Computed values

| compound | symmetry | case | functional | remark | result |
|---|---|---|---|---|---|
| MnFe3Co3 | R3m | - | MEAM (force field) | - | volume 12 Å³ per atom |
| CrVO4-type PVO<sub>4</sub> | Cmcm, No. 63 | silicon substituting for phosphorus (Si<sub>P</sub>), 1 out of 6 | PBEsol | not the ground state | density of states within about 0.4 eV of the Fermi level 0.435 states/eV per atom; spin polarisation near the Fermi level 99.85 %; net spin moment of the cell 11 μB; largest spin moment on one atom 1.546 μB |
| TiAl | P3m1 | Hf substituting for Ti (site 1 of 5), 1 in 20 | SevenNet-0 (machine-learned potential) | - | substitution energy 0.3 eV |
| AuAg<sub>2</sub>Pd<sub>4</sub> | C2, No. 5 | - | EAM (force field) | - | shear modulus (Hill average) 39.91 GPa; Young's modulus (Hill average) 110.7 GPa; highest zone-centre vibration of the computed cell 198.8 cm⁻¹; energy of mixing from Pd4Au3 and Pd4Ag3 in the Immm structure -3.985 meV/atom; Poisson's ratio (Hill average) 0.387; longitudinal speed of sound in a polycrystal 4.113 km/s |
| Co<sub>7</sub>PdSi<sub>2</sub>Ge<sub>2</sub> | Pm, No. 6 | neutral cobalt-site vacancy (V<sub>Co</sub>) (site 7 of 7), supercell size: 24 atoms | PBEsol | - | density of states within about 0.4 eV of the Fermi level 0.966 states/eV per atom; spin polarisation near the Fermi level -15.17 %; net spin moment of the cell 4.022 μB; largest spin moment on one atom 0.850 μB |
| Nb2CSb | R-3m | - | HSE06 | - | density of states within about 0.4 eV of the Fermi level 0.515 states/eV per atom |
| Cd<sub>2</sub>PbSTe<sub>2</sub> | P3m1, No. 156 | neutral lead-site vacancy (V<sub>Pb</sub>), supercell size: 24 atoms, reference: pure elements | r2SCAN | - | formation energy 2.2 eV |
| Al<sub>3</sub>IrTa<sub>2</sub> | P6<sub>3</sub>/mmc, No. 194 | - | r2SCAN | - | formation energy -0.7 eV per atom |
| Ga<sub>8</sub>Cu<sub>4</sub>Y | C2/m, No. 12 | - | optPBE-vdW | - | density of states within about 0.4 eV of the Fermi level 0.294 states/eV per atom |
| C15 Co<sub>2</sub>Nb | Fd-3m, No. 227 | bismuth substituting for cobalt (Bi<sub>Co</sub>), 1 out of 16 | r2SCAN | - | substitution energy 1.8 eV |
| RuNb<sub>3</sub>(001) surface | Cmcm, No. 63 | 6.8 Å thin film | LDA | doubtful: it includes the strain energy of another functional's geometry | surface energy 2.9 J/m² |
| Al<sub>4</sub>NP<sub>2</sub>As | Pmm2, No. 25 | - | PBEsol | - | volume 18 Å³ per atom |